Simulation summary

formula & symmetry & case & theory & remark & reflectivity at 589 nm [%] & index of refraction n for 589 nm light & extinction coefficient k at 589 nm \\
\hline
Cd1 S1 Se1 Sn1 & No. 10 & (001) in-plane biaxial strain of -2.4% & r²SCAN & doubtful: differences from other cells or methods may come from unequal k-meshes, smearings or other settings & 48.05 & 3.956 & 2.428 \\